Computed values

With vdW-DF2, we obtain for GaCuPt₄ (100) in C2/m (11.0 Å thick) a computed Eg of 0.00 eV.
Calculations on half-Heusler PbPtHf in F4̄3m with PBEsol yield a c44 of 64.89 GPa, a Poisson's ratio from the Hill-averaged bulk and shear moduli of 0.317, a speed of sound (longitudinal, polycrystalline) of 3.846 km/s, a polycrystalline shear wave velocity of 1.993 km/s and an elastic Debye temperature θD of 237.6 K.
With SevenNet-0+D3(BJ) (machine-learned potential), we obtain for Sr substituting for Nb in Li3NbO4 in I-43m (1 in 4) a ΔE_sub of 8.31 eV.
With TASK, we obtain for a two-dimensional (2D) nanosheet of Y₂CBr₂ in R3̄m (3-layer-thick film) an EA of 4.22 eV.
Calculations on HfBaAs₂ (112̄0) in R3̄m (4.0 Å thick) with PBEsol yield a surface energy per unit area of 0.65 J/m².
Calculations on Ni3Au2In2 in R-3m with LDA (remark: doubtful: it includes the strain energy of another functional's geometry) yield a ΔEf of -0.08 eV/atom.
With r2SCAN, we obtain for a neutral Ru vacancy (V(Ru)) (site 2 of 2) in Al₄NiCoRu₂ in P4/mmm (32-atom simulation cell, with respect to the elemental phases) an E_form of 1.69 eV.
With optB88-vdW, we obtain for the neutral Zn self-interstitial (Znᵢ) in ZnIr₂Y₃Mg₃ in P31m (27-atom supercell) a DOS near EF (about ±0.4 eV) of 0.629 states/eV per atom.
With HSE06, we obtain for the (11-20) surface of B4PAs2Sb in R3m (5.1 Å film) (remark: doubtful: it includes the strain energy of another functional's geometry) a surface energy per unit area of 1.51 J/m².
Calculations on AgLaO (100) in P4/nmm (10.0 Å thick) with r2SCAN yield an ionization energy of 2.32 eV.
With optB88-vdW, we obtain for Zn₂IrY₃Mg₃ (101̄0) in P6̄2m (6.2 Å thick) a DOS near EF (about ±0.2 eV) of 1.063 states/eV per atom.
Calculations on a neutral Mg-on-Au antisite (Mg(Au)) in InAu₂Mg₇ in I4/mmm (50-atom simulation cell, with respect to the elemental phases) with r²SCAN+D3(BJ) (remark: doubtful: it includes the strain energy of another functional's geometry) yield an E_form of 2.48 eV.
Calculations on Sn₂Zn₂P₃As in C2 with HSE06 (remark: doubtful: it includes the strain energy of another functional's geometry) yield a ΔEf of -0.26 eV/atom.
With LDA, we obtain for a neutral F interstitial defect (Fᵢ) in InZnCsCl₆ in P312 (27-atom supercell) a cell spin magnetic moment of 1 μB and a maximum spin magnetic moment on a single atom of 0.275 μB.
Calculations on PtRhSr₄ in C2/c with WC yield a DOS near EF (about ±0.4 eV) of 0.445 states/eV per atom.
With TASK, we obtain for Nb substituting for Si (Nb(Si)) in thortveitite-type In₂Si₂O₇ (25% Nb doping) a cell spin magnetic moment of 1 μB and a maximum spin magnetic moment on a single atom of 0.767 μB.